Calculated properties

compound	space group	system	method	remark	result
Au4Ag5	I4/mmm	-	SevenNet-0 (machine-learned potential)	-	cell volume per atom 18.1 Å³/atom
MnFe5Ni2	I4/mmm	-	PBEsol	-	cell volume per atom 11.0 Å³/atom
Ge7 S1 Se5 Te1	R3m, no. 160	-	PBEsol	doubtful: it relaxed to a cell whose proportions differ from the given one's by over 8%	cell volume per atom 22.1 Å³/atom
Fe1 Mn2 Nb1	P4/mmm, no. 123	-	SevenNet-0 (machine-learned potential)	-	formation energy from the elements -0.03 eV/atom
Rh2 Sc1 Te2 Yb1	P$\bar{4}$m2, no. 115	-	r²SCAN	-	density of states N(E) averaged over approximately E$_F$ ± 0.2 eV 0.540 states/eV per atom
Ag2 Mo1	Immm, no. 71	-	PBEsol	-	cell volume per atom 16.1 Å³/atom
Ta4 V1 W1	C2/m, no. 12	[010], [001] shear strain component = +0.75%	PBEsol	-	density of states N(E) averaged over approximately E$_F$ ± 0.2 eV 1.208 states/eV per atom; E$_{strain}$ 0.172 meV atom⁻¹; shear stress 0.447 GPa
Pd2Ni	I4/mmm	spins alternating (001) planes	PBEsol+SOC	-	density of states N(E) averaged over approximately E$_F$ ± 0.4 eV 1.585 states/eV per atom; largest single-site spin moment (m$_{max}$) 0.795 Bohr magnetons; highest atom-resolved orbital moment m$_L$ in absolute value 0.084 Bohr magnetons; energy with respect to the ferromagnetically initialized state 25.19 meV per Ni atom